Computed values

According to GGA-PBEsol, MnPt4Zn (space group P4/mmm) (remark: not the ground state) has a heat of formation of -0.30 eV atom⁻¹.